Simulation summary

trigonal NaCoIO6 (space group P312) was studied in r2SCAN, where its mean Bader charge (Na) equals 0.91 e, its mean Bader charge (Co) equals 1.67 e, its mean Bader charge (I) equals 3.56 e and its mean Bader charge (O) equals -1.02 e.

Within r²SCAN+rVV10, monoclinic CuPuBr5 (space group C2/c) is found to have a magnetisation of 0.20 T.

Experimentally, BaTiO3 (Pm-3m) has a bulk modulus of 200 GPa (cubic perovskite). cubic perovskite BaTiO3 was studied in r2SCAN, where its gap slope with pressure equals 13.9 meV/GPa, its computed gap slope with log volume equals -2.51 eV, its computed least direct gap slope with log volume equals -1.42 eV and its hydrostatic bulk modulus equals 181 GPa.

hexagonal MgS (space group P6_3mc) was studied in r²SCAN shifted to the HSE06 gap, where its onset of direct absorption at 1 per μm equals 4.56 eV, its computed onset above band gap equals 0.04 eV, its onset of direct absorption at 10 per μm equals 5.45 eV, its direct absorption at 589 nm equals 0.00 per μm and its efficiency of an ideal solar cell 0.5 μm thick by direct absorption equals 0.0 %.

monoclinic K3CeSc2S6 (space group C2/m) was studied in r2SCAN, where its computed band gap equals 0.51 eV.

Within r2SCAN, monoclinic Mg4Pt2Ag3 (space group C2/m) (remark: metallic, and in good metals electrons carry most of the heat) is found to have a bulk over shear modulus of 4.37, a longitudinal sound speed of 3.73 km/s, a transverse sound speed of 1.56 km/s, a mean sound speed of 1.77 km/s, a Debye temperature of 206 K and a minimum lattice thermal conductivity of 0.58 W/(m K).

Within r²SCAN+rVV10, rhombohedral Cs4CeSm3S8 (space group R-3m) is found to have a volume of 30.3 Å³ per atom.

Ti3Ta2Mn3 (space group Immm) was studied in r2SCAN, where its permittivity at 633 nm (ε1) equals -0.01 and its permittivity at 633 nm (ε2) equals 20.

Within r2SCAN, orthorhombic Pd3Au4Zn2 (space group Immm) is found to have an absorption of a small sphere in water (400 to 700 nm) of 22 μm²/μm³ and an absorption of a small sphere in water (700 to 1350 nm) of 5.1 μm²/μm³.

orthorhombic Gd2GeO5 (space group Pnma) was studied in r2SCAN, where its electrons per atom (filled shells, Gd 5d) equals 1.1, its band centre from the valence band top (filled shells, Gd 5d) equals -2.53 eV, its electrons per atom (filled shells, Gd 4f) equals 7.1, its band centre from the valence band top (filled shells, Gd 4f) equals -2.21 eV, its electrons per atom (filled shells, Ge 4s) equals 0.6 and its band centre from the valence band top (filled shells, Ge 4s) equals -7.15 eV.

Within r2SCAN, orthorhombic Sr2AuGeSi2 (space group Fmmm) is found to have a shear modulus of 49.3 GPa, a Young's modulus of 118 GPa, a Poisson ratio of 0.20, a density of 5.77 g/cm³, a hydrostatic bulk modulus of 63.1 GPa and a universal anisotropy index of 0.56.

monoclinic Ca2ThNpN4 (space group P2/m) was studied in r²SCAN shifted to the HSE06 gap, where its refractive index at 589 nm (at 3° from a) equals 2.69, its refractive index at 589 nm (nearly perpendicular to the ab plane) equals 2.86 and its refractive index at 589 nm (along b) equals 3.19.

Within HSE06, cubic YScF6 (space group Fm-3m) is found to have a computed band gap of 9.37 eV.

Within HSE06, monoclinic Mn3OF5 (space group C2/m) is found to have a computed least direct gap of 2.49 eV.

Within r²SCAN+rVV10, orthorhombic Ba2AlBi2 (space group Ibam) is found to have a states at the Fermi level of 0.52 per eV per atom.

tetragonal Ru2TiAl (space group P4/mmm) was studied in r2SCAN, where its absorption of a small sphere in water (400 to 700 nm) equals 7.4 μm²/μm³ and its absorption of a small sphere in water (700 to 1350 nm) equals 6.9 μm²/μm³.

Within r²SCAN+rVV10, monoclinic TlBa6Te2I3 (space group C2/m) is found to have a field gradient Vzz (Tl) of 6.52 ×10²¹ V/m², a field gradient's asymmetry (Tl) of 0.17, a field gradient Vzz (Te) of 3.70 ×10²¹ V/m² and a field gradient's asymmetry (Te) of 0.00.

tetragonal ZnAlSb2 (space group I-42d) was studied in r²SCAN+rVV10, where its nearest neighbours (Zn–Sb) equals 2.62 Å and its nearest neighbours (Al–Sb) equals 2.66 Å.

triclinic C30H22N2 (space group P-1) was studied in HSE06, where its computed band gap equals 2.84 eV.

Within r²SCAN+rVV10 shifted to the HSE06 gap, Tl2PrBiS4 (space group P2/m) (remark: 4f levels left out) is found to have a computed onset above band gap of 0.60 eV, an onset of direct absorption at 10 per μm of 2.67 eV, a direct absorption at 589 nm of 2.4 per μm and an efficiency of an ideal solar cell 0.5 μm thick by direct absorption of 16.5 %.

hexagonal La3BeAlS7 (space group P6_3) was studied in r²SCAN shifted to the HSE06 gap, where its refractive index at long wavelengths equals 2.47, its electronic permittivity equals 6.12, its refractive index at 589 nm equals 2.61, its birefringence at long wavelengths equals 0.041, its birefringence at 589 nm equals 0.050 and its Abbe number equals 14.

Sc4Pd2InGa (space group R-3m) was studied in r2SCAN, where its volume equals 19.3 Å³ per atom.

Within r2SCAN, orthorhombic Hf3Ru4Ge (space group Pmmm) is found to have a unscreened plasma energy of free electrons of 1.78 eV, a least unscreened plasma energy over polarisations of 1.53 eV, a lowest plasmon of 16.22 eV, a sunlight absorbed by an opaque piece of 49 %, a daylight through a 10 nm film of 22 % and a width of hyperbolic range of 0.00 eV.

Within r2SCAN, tetragonal Ti4FeCo5 (space group P4/mmm) is found to have a reflectance (450 nm) of 53 %, a reflectance (550 nm) of 50 %, a reflectance (633 nm) of 53 % and a reflectance (650 nm) of 53 %.

Within r²SCAN+rVV10, hexagonal BaCuSb (space group P-6m2) is found to have a states at the Fermi level per eV per atom of its element (Ba 5d) of 0.12, a states at the Fermi level per eV per atom of its element (Cu 3d) of 0.002, a states at the Fermi level per eV per atom of its element (Sb 5s) of 0.001 and a states at the Fermi level per eV per atom of its element (Sb 5p) of 0.027.

tetragonal MgAu5Ga (space group P4/mmm) was studied in r2SCAN, where its mean Bader basin volume (Mg) equals 5.7 Å³, its mean Bader basin volume (Au) equals 21.7 Å³ and its mean Bader basin volume (Ga) equals 11.3 Å³.

orthorhombic Sc2CrSbO8 (space group Cmmm) was studied in r²SCAN+U, where its site moments (Cr) equals 1.06 μB.

tetragonal Au2PdGa (space group P4/mmm) was studied in r2SCAN, where its states at the Fermi level per eV per atom of its element (Au 5d) equals 0.17, its states at the Fermi level per eV per atom of its element (Pd 4d) equals 0.53, its states at the Fermi level per eV per atom of its element (Ga 4s) equals 0.092 and its states at the Fermi level per eV per atom of its element (Ga 4p) equals 0.72.

Within r2SCAN, CaFe4As12 skutterudite is found to have an energy of formation of -0.25 eV per atom.

tetragonal Ba2CuOsO6 (space group I4/mmm) was studied in r2SCAN, where its net moment equals 0.26 μB per atom.

Within r2SCAN, monoclinic Y6P5F (space group C2/m) is found to have a shear modulus of 54.8 GPa, a Young's modulus of 135 GPa, a Poisson ratio of 0.23, a density of 4.45 g/cm³, a hydrostatic bulk modulus of 83.2 GPa and a universal anisotropy index of 0.19.

Within r2SCAN, YNi5Al7 (space group Imm2) is found to have a volume of 13.8 Å³ per atom.